DFT results

| formula | space group | system | functional | remark | maximum atom-resolved spin moment [Bohr magnetons] | measured |
|---|---|---|---|---|---|---|
| SrCaVO₃ | No. 13 | 2:2 superlattice | HSE06 hybrid DFT | not the ground state | 2.410 | - |
| NaCuMnSe₂ | No. 156 | - | HSE06 hybrid DFT | - | 4.467 | - |
| cesium manganese bromide | No. 194 | - | r2SCAN meta-GGA | not the ground state | 4.599 | ordered moment 3.5 μB (CsNiCl3 type, for Mn, 4.5 K) |
| MnSeS | No. 156 | 3:3 superlattice | HSE06 hybrid DFT | - | 3.623 | - |